DFT results

compound	space group	functional	result
SnIrMgSc	F-43m, No. 216	HSE	theoretical lowest direct bandgap 1.45 eV; theoretical Eg^SOC 1.07 eV; theoretical lowest direct energy gap with spin–orbit effects 1.40 eV
FeP₄O₁₁ (iron(II) ultraphosphate)	P-1, No. 2	r2SCAN+U	B/G ratio 1.07; speed of longitudinal sound waves 4.91 km s⁻¹; transverse acoustic velocity 3.17 km s⁻¹; average sound velocity 3.48 km s⁻¹; Debye temperature θD 443 K; minimum lattice thermal conductivity κ_min 1.1 W m-1 K-1
OsCl₂F₃	P-1, No. 2	HSE	theoretical band gap 2.56 eV
In₂Pd₇Sr₃	R-3m, No. 166	r²SCAN	imaginary part of the interband dielectric function at 0.5 eV 72; imaginary part of the interband dielectric function at 0.75 eV 39; imaginary part of the interband dielectric function at 1 eV 32; imaginary part of the interband dielectric function at 1.25 eV 19; imaginary part of the interband dielectric function at 1.5 eV 19; imaginary part of the interband dielectric function at 2 eV 18